{"compound": "7-cation-layer free-standing (0001) slab of hexagonal wurtzite AlN (P63mc)", "system": "2×2 surface cell, positive face with 3 OH⁻ added, negative face with 3 H⁺ added, 1 Sc replacing Al per 33 Å² cell, located in the positive face's outermost cation layer", "method": "PBEsol on r2SCAN+rVV10 geometries", "remark": "not checked against measurements; includes a lasting rearrangement of the host; sensitive to the arrangement of H", "change in E_vac(positive polar face) − E_vac(negative polar face) due to doping [eV]": 0.06}
{"compound": "slab model of the monoclinic HfO2 (-111) surface (P21/c, free-standing, 6 cation layers)", "system": "2 H2O adsorbed per face, 2 La for Hf and 1 O vacancy per 44 Å² cell, dopants in the outermost cation layer", "method": "LDA on r2SCAN+rVV10 geometries", "remark": "not checked against measurements; includes a lasting rearrangement of the host; sensitive to the arrangement of H", "change in vacuum-level offset upon doping (face nearer the dopants minus far face) [eV]": -0.25}
{"compound": "free-standing ZrO2 slab (parent phase: polar orthorhombic Pca21, orientation: (111), cation layers: 6)", "system": "P ∥ c, 1 × (OH⁻ at +P, H⁺ at −P), 1 Sr_Zr + 1 V_O per 46 Å² cell, dopants in the −P surface cation layer", "method": "r2SCAN+rVV10", "remark": "not checked against measurements; includes a lasting rearrangement of the host; sensitive to the arrangement of H", "change in E_vac(positive polar face) − E_vac(negative polar face) due to doping [eV]": 0.78}
{"compound": "slab model of the monoclinic Hf0.5Zr0.5O2 (-111) surface (P21/c, free-standing, 6 cation layers)", "system": "Hf and Zr in alternate planes, with 2 H2O taken up on each face, doped with 1 Si for Hf per 44 Å² cell, dopants in the middle layers", "method": "r2SCAN+rVV10", "remark": "not checked against measurements; sensitive to the arrangement of H; its sign can depend on which middle layer the dopants took", "ΔE_vac(doped) − ΔE_vac(undoped), both taken as the originally higher-E_vac face minus the originally lower one [eV]": -0.48}
{"compound": "free-standing ZrO2 slab (parent phase: polar orthorhombic Pca21, orientation: (001), cation layers: 6)", "system": "polar c axis, 1 × 2 in-plane cell, 2 OH⁻/H⁺ pairs (OH⁻ added to the positive face, H⁺ to the negative face), La_Zr and F_O co-doping at 1 and 1 per 53 Å² cell, dopants at the negative face in its outermost cation layer", "method": "LDA on r2SCAN+rVV10 geometries", "remark": "not checked against measurements; sensitive to the arrangement of H", "change in E_vac(positive polar face) − E_vac(negative polar face) due to doping [eV]": -0.14}
{"compound": "a free-standing (100) film of 6 cation layers cut from polar orthorhombic (Pca21) Hf0.5Zr0.5O2", "system": "polar axis c, Hf and Zr in alternate planes, 1×2 cell, bare, doped with 1 Zn for Hf and 1 O vacancy per 51 Å² cell, dopants in the middle layers", "method": "r2SCAN on r2SCAN+rVV10 geometries", "remark": "not checked against measurements; the doped film is only metastable; includes a rearrangement of a face; its sign can depend on which middle layer the dopants took", "ΔE_vac(doped) − ΔE_vac(undoped), both taken as the originally higher-E_vac face minus the originally lower one [eV]": 0.07}
{"compound": "7-cation-layer free-standing (0001) slab of hexagonal wurtzite AlN (P63mc)", "system": "2×2 surface cell, positive face with 3 OH⁻ added, negative face with 3 H⁺ added, 1 Y replacing Al per 33 Å² cell, located in the positive face's outermost cation layer", "method": "r2SCAN+rVV10", "remark": "not checked against measurements; includes a lasting rearrangement of the host; sensitive to the arrangement of H", "change in E_vac(positive polar face) − E_vac(negative polar face) due to doping [eV]": -0.14}
{"compound": "slab model of the monoclinic HfO2 (-111) surface (P21/c, free-standing, 6 cation layers)", "system": "2 H2O adsorbed per face, 2 Gd for Hf and 1 O vacancy per 44 Å² cell, dopants in the outermost cation layer", "method": "r2SCAN on r2SCAN+rVV10 geometries", "remark": "not checked against measurements; sensitive to the arrangement of H", "change in vacuum-level offset upon doping (face nearer the dopants minus far face) [eV]": -1.49}
{"compound": "a free-standing (111) film of 6 cation layers cut from polar orthorhombic (Pca21) Hf0.5Zr0.5O2", "system": "polar axis c, Hf and Zr in alternate planes, with 1 × (OH⁻ added on the positive face and H⁺ added on the negative face), doped with 2 Gd for Hf and 1 O vacancy per 45 Å² cell, dopants in the middle layers", "method": "r2SCAN+rVV10", "remark": "not checked against measurements; the doped film is only metastable; sensitive to the arrangement of H; its sign can depend on which middle layer the dopants took", "change in E_vac(positive polar face) − E_vac(negative polar face) due to doping [eV]": 0.37}
{"compound": "free-standing HfO2 slab (parent phase: polar orthorhombic Pca21, orientation: (111), cation layers: 6)", "system": "c-axis polarization, 1×2 cell (90 Å²) containing 1 O vacancy and 2 Al in place of Hf, the dopants in the outermost cation plane on the P+ side, with 2 OH⁻ adsorbed on P+ and 2 H⁺ on P−", "method": "PBEsol on r2SCAN+rVV10 geometries", "remark": "not checked against measurements; includes a lasting rearrangement of the host; sensitive to the arrangement of H", "change in E_vac(positive polar face) − E_vac(negative polar face) due to doping [eV]": 0.19}
{"compound": "a free-standing (001) film of 6 cation layers cut from polar orthorhombic (Pca21) Hf0.5Zr0.5O2", "system": "polar axis c, Hf and Zr in alternate planes, 1×2 cell, with 2 × (OH⁻ added on the positive face and H⁺ added on the negative face), doped with 1 N for O and 1 F for O per 53 Å² cell, dopants in the outermost cation layer at the polarization's negative face", "method": "LDA on r2SCAN+rVV10 geometries", "remark": "not checked against measurements; sensitive to the arrangement of H", "change in E_vac(positive polar face) − E_vac(negative polar face) due to doping [eV]": -0.85}
{"compound": "free-standing Hf0.5Zr0.5O2 slab (parent phase: polar orthorhombic Pca21, orientation: (001), cation layers: 6)", "system": "c as polar axis, alternating Hf and Zr planes, 1×2 cell, positive face terminated by 2 OH⁻ and negative face by 2 H⁺, 2 Ga for Hf with 1 O vacancy per cell of 53 Å², dopants in the mid-slab layers", "method": "PBEsol on r2SCAN+rVV10 geometries", "remark": "not checked against measurements; the doped film is only metastable; includes a lasting rearrangement of the host; includes a rearrangement of a face; sensitive to the arrangement of H; its sign can depend on which middle layer the dopants took", "change in E_vac(positive polar face) − E_vac(negative polar face) due to doping [eV]": -1.04}
{"compound": "slab model of the monoclinic Hf0.5Zr0.5O2 (001) surface (P21/c, free-standing, 6 cation layers)", "system": "2×1 lateral cell, Hf and Zr alternating plane by plane, bare surfaces, 2 Sc on Hf sites and 1 O vacancy per 53 Å² cell, dopants in the middle layers", "method": "PBEsol on r2SCAN+rVV10 geometries", "remark": "not checked against measurements; its sign can depend on which middle layer the dopants took", "ΔE_vac(doped) − ΔE_vac(undoped), both taken as the originally higher-E_vac face minus the originally lower one [eV]": -0.28}
{"compound": "7-cation-layer free-standing (0001) slab of hexagonal wurtzite ZnO (P63mc)", "system": "2×2 supercell, 2 OH⁻ added on the face P points toward and 2 H⁺ on the opposite face, 1 substitutional Ca_Zn per 36 Å² in the outermost cation layer of that opposite face", "method": "LDA on r2SCAN+rVV10 geometries", "remark": "not checked against measurements; sensitive to the arrangement of H", "change in E_vac(positive polar face) − E_vac(negative polar face) due to doping [eV]": 0.03}
{"compound": "slab model of the monoclinic Hf0.5Zr0.5O2 (001) surface (P21/c, free-standing, 6 cation layers)", "system": "2×1 lateral cell, Hf and Zr alternating plane by plane, bare surfaces, 2 Sm on Hf sites and 1 O vacancy per 53 Å² cell, dopants in the middle layers", "method": "r2SCAN+rVV10", "remark": "not checked against measurements; includes a rearrangement of a face; its sign can depend on which middle layer the dopants took", "ΔE_vac(doped) − ΔE_vac(undoped), both taken as the originally higher-E_vac face minus the originally lower one [eV]": -0.58}